DFT results

trigonal TiNbCN (P3m1) by optB86b-vdW => N(E) within ~0.4 eV of EF 0.654 states/eV per atom
orthorhombic Lu2Se3 (Immm) by r2SCAN => theoretical direct gap Eg,dir 2.208 eV
orthorhombic TaWN2 (Pmm2), Bi_Ta (site 2 of 2), substituted fraction x = 1/6 by PBE => N(E) within ~0.4 eV of EF 0.355 states/eV per atom
hcp Co (P63/mmc), (0001)-oriented surface, 7.9 Å thick by PBEsol => mean NN distance 2.383 Å, extent of the slab's atomic coordinates along the surface normal 5.871 Å, minimum atomic pair distance r_min 2.383 Å
monoclinic LaBa2TaO6 (C2/m) by PBEsol => V/N 15.9 Å³/atom
trigonal IrRh2 (P-3m1), (11-20)-oriented surface, 5.4 Å thick by PBE => mean NN distance 2.570 Å, extent of the slab's atomic coordinates along the surface normal 3.855 Å, minimum atomic pair distance r_min 2.528 Å
orthorhombic MnCoPd2 (Pmmm), (1 1 0)-oriented surface, 6.7 Å thick by PBE => specific surface energy 1.47 J m-2
Mo3SnTe8 (Pm), sheet, 1 layer by LDA => N(E) within ~0.2 eV of EF 0.446 states/eV per atom
trigonal Ta5MoN6 (P-31m) by PBE => unit cell dimension a 5.038 Å, unit-cell edge length c 5.868 Å
orthorhombic HfSiO4 (Cmmm) by LDA => theoretical bandgap energy 1.53 eV; vs lab value: HfSiO4 (amorphous): band gap 6.0 eV
tetragonal CoRhAg2Cu4 (P4/nmm) by PET-OMat-S (machine-learned potential) => compression modulus 134 GPa
orthorhombic ZrTiSi2 (Pmc21), (0 1 0)-oriented surface, 10.3 Å thick by PBEsol => N(E) within ~0.2 eV of EF 0.721 states/eV per atom
monoclinic HfSSe (Cm) by r2SCAN+D3(BJ) => unit cell dimension a 13.73 Å, cell length b 3.684 Å, unit-cell edge length c 8.811 Å
monoclinic PbSbS2Br (C2/m), (1 0 0)-oriented surface, 13.7 Å thick by r2SCAN => mean NN distance 2.656 Å, extent of the slab's atomic coordinates along the surface normal 13.54 Å, minimum atomic pair distance r_min 2.364 Å
InGaSeTe, sheet by SCAN (remark: doubtful) => E_vac − E_CBM 4.53 eV
MoWHO5 (Cm), close pair by r2SCAN (remark: doubtful: it includes the strain energy of another functional's geometry) => pair interaction energy (negative = attractive) 0.139 eV